{"compound": "CaHfPt2Sn", "space_group": "I-4m2", "system": "on the lattice of CaTiPt2Sn", "method": "HSE06", "N(E) within ~0.2 eV of E_F [states/eV per atom]": 0.463}
{"compound": "TaTiCN", "space_group": "#187", "system": "same cell size and shape as TaWCN", "method": "MS1", "N(E) within ~0.2 eV of E_F [states/eV per atom]": 0.692}
{"compound": "AgIr₇", "space_group": "#123", "system": "-0.5% (110) biaxial strain", "method": "r2SCAN", "N(E) within ~0.2 eV of E_F [states/eV per atom]": 0.842, "strain energy [meV/atom]": 1.163, "average in-plane stress (tensile positive) [GPa]": -2.623}
{"compound": "Sr3InO", "space_group": "Pm-3m", "system": "-2% biaxial strain in the (001) plane", "method": "r2SCAN", "N(E) within ~0.2 eV of E_F [states/eV per atom]": 0.779, "Drude ħω_p (rms average over x, y and z) [eV]": 3.009, "in-plane Drude plasma frequency [eV]": 3.236, "c-axis Drude plasma frequency [eV]": 2.492, "direction-averaged ρλ [10⁻¹⁶ Ω m²]": 23.11, "ρ_0λ within the basal plane [10⁻¹⁶ Ω m²]": 19.56}
{"compound": "TaTiSi₂", "space_group": "#38", "system": "same cell size and shape as ZrTiSi₂", "method": "optB88-vdW", "N(E) within ~0.2 eV of E_F [states/eV per atom]": 0.698, "average electron speed at the Fermi level [10⁵ m/s]": 3.568}
{"compound": "ZrVSe₃Te", "space_group": "#156", "method": "rVV10", "N(E) within ~0.2 eV of E_F [states/eV per atom]": 0.495, "spin polarization near the Fermi level [%]": 68.44, "G_VRH [GPa]": 18.58, "E_Hill [GPa]": 47.23, "C11 [GPa]": 83.76, "C12 [GPa]": 33.53}
{"compound": "L10 AuCu", "space_group": "#123", "system": "uniaxial [110] strain of +2%, laterally clamped", "method": "HSE06", "N(E) within ~0.2 eV of E_F [states/eV per atom]": 0.233, "average electron speed at the Fermi level [10⁵ m/s]": 11.23, "strain energy [meV/atom]": 3.740, "uniaxial stress (tension positive) [GPa]": 3.900}
{"compound": "φ-AgIn₂", "space_group": "#140", "system": "-3% (110) biaxial strain", "method": "HSE06", "N(E) within ~0.2 eV of E_F [states/eV per atom]": 0.303, "average in-plane stress (tensile positive) [GPa]": -2.379}
{"compound": "TaNbCu3Al3", "space_group": "P4mm", "system": "-1.5% biaxial strain in the (001) plane", "method": "HSE06", "N(E) within ~0.2 eV of E_F [states/eV per atom]": 0.333, "strain energy [meV/atom]": 5.011, "average in-plane stress (tensile positive) [GPa]": -3.700}
{"compound": "Zr3Sb", "space_group": "Pmmn", "method": "HSEsol", "N(E) within ~0.2 eV of E_F [states/eV per atom]": 0.732}
{"compound": "CaAuAs", "space_group": "#187", "system": "+1.5% uniaxial strain parallel to [11̄00]", "method": "HSE06", "N(E) within ~0.2 eV of E_F [states/eV per atom]": 0.189, "average electron speed at the Fermi level [10⁵ m/s]": 4.724, "strain energy [meV/atom]": 1.638, "uniaxial stress (tension positive) [GPa]": 1.508}
{"compound": "epsilon-Au₃In", "system": "-1% uniaxial strain parallel to [001]", "method": "PBEsol", "N(E) within ~0.2 eV of E_F [states/eV per atom]": 0.313, "uniaxial stress (tension positive) [GPa]": -0.838}
{"compound": "purple plague (AuAl₂)", "space_group": "#225", "system": "+2.4% (001) biaxial strain", "method": "MN12-SX", "N(E) within ~0.2 eV of E_F [states/eV per atom]": 0.275, "average electron speed at the Fermi level [10⁵ m/s]": 11.71}
{"compound": "Zr₅C", "space_group": "#166", "method": "r2SCAN", "N(E) within ~0.2 eV of E_F [states/eV per atom]": 1.023, "G_VRH [GPa]": 42.36, "E_Hill [GPa]": 111.7, "C11 [GPa]": 205.9, "C12 [GPa]": 69.01, "C13 [GPa]": 48.77}
{"compound": "TaHf2W3", "space_group": "P4/mmm", "method": "LDA", "N(E) within ~0.2 eV of E_F [states/eV per atom]": 1.237}
{"compound": "Au₂SbCuIn₂", "space_group": "#115", "method": "WC", "N(E) within ~0.2 eV of E_F [states/eV per atom]": 0.326}
{"compound": "MgScPtAu", "space_group": "#216", "system": "same cell size and shape as MgScPtCu", "method": "HSE06", "N(E) within ~0.2 eV of E_F [states/eV per atom]": 0.364, "average electron speed at the Fermi level [10⁵ m/s]": 10.04}
{"compound": "ScPt₆In", "space_group": "#123", "method": "r2SCAN+SOC", "N(E) within ~0.2 eV of E_F [states/eV per atom]": 0.664}
{"compound": "Ag₅Al₃", "space_group": "#123", "method": "PBEsol", "N(E) within ~0.2 eV of E_F [states/eV per atom]": 0.268}
{"compound": "ordered NbTiGe₀.₅Si₀.₅", "space_group": "#99", "method": "r2SCAN", "N(E) within ~0.2 eV of E_F [states/eV per atom]": 0.602}
{"compound": "TiRuRhGe", "space_group": "#216", "method": "PBEsol+SOC", "N(E) within ~0.2 eV of E_F [states/eV per atom]": 1.235}
{"compound": "TiTaCo₂Si₂", "space_group": "#38", "system": "-2.4% (010) biaxial strain", "method": "rev-vdW-DF2", "N(E) within ~0.2 eV of E_F [states/eV per atom]": 0.846, "strain energy [meV/atom]": 5.246, "average in-plane stress (tensile positive) [GPa]": -2.087}
{"compound": "ZnSc2O", "space_group": "R3m", "method": "mBEEF", "N(E) within ~0.2 eV of E_F [states/eV per atom]": 0.738, "average electron speed at the Fermi level [10⁵ m/s]": 2.546}
{"compound": "InGa₂BAs₄", "space_group": "#160", "system": "-0.8% (0001) biaxial strain", "method": "r2SCAN", "N(E) within ~0.2 eV of E_F [states/eV per atom]": 0.029, "strain energy [meV/atom]": 1.376, "average in-plane stress (tensile positive) [GPa]": -1.279}
{"compound": "ordered CdPbP₁.₅Sb₀.₅", "space_group": "#5", "method": "r2SCAN", "N(E) within ~0.2 eV of E_F [states/eV per atom]": 0.024}
{"compound": "AuBeAs", "space_group": "#186", "method": "HSE06", "N(E) within ~0.2 eV of E_F [states/eV per atom]": 0.060}
{"compound": "Cu₂Al₃", "space_group": "#164", "method": "PBEsol", "N(E) within ~0.2 eV of E_F [states/eV per atom]": 0.248, "Drude ħω_p (rms average over x, y and z) [eV]": 6.115, "in-plane Drude plasma frequency [eV]": 6.303, "c-axis Drude plasma frequency [eV]": 5.720, "direction-averaged ρλ [10⁻¹⁶ Ω m²]": 13.37, "ρ_0λ within the basal plane [10⁻¹⁶ Ω m²]": 12.91}
{"compound": "Zr₂AuZn", "space_group": "#47", "method": "HSE06", "N(E) within ~0.2 eV of E_F [states/eV per atom]": 0.616, "average electron speed at the Fermi level [10⁵ m/s]": 5.840, "G_VRH [GPa]": 45.78, "E_Hill [GPa]": 121.8, "Voigt-Reuss-Hill Poisson ratio ν_VRH": 0.331, "longitudinal sound speed in the polycrystalline material [km/s]": 4.318}
{"compound": "LaScRh", "space_group": "#129", "method": "rSCAN", "N(E) within ~0.2 eV of E_F [states/eV per atom]": 1.154}
{"compound": "Zn3Al", "space_group": "P63/mmc", "method": "r2SCAN+SOC", "N(E) within ~0.2 eV of E_F [states/eV per atom]": 0.281}
{"compound": "PdAgO2", "space_group": "Pmna", "method": "HSE12s+SOC", "remark": "doubtful: a missing or small moment may come from starting with too little spin, or none", "N(E) within ~0.2 eV of E_F [states/eV per atom]": 0.309}
{"compound": "Nb3Pd2", "space_group": "I4/mmm", "system": "+3% biaxial strain in the (001) plane, other dimensions held", "method": "PBEsol", "N(E) within ~0.2 eV of E_F [states/eV per atom]": 0.862, "strain energy [meV/atom]": 40.02, "average in-plane stress (tensile positive) [GPa]": 12.25}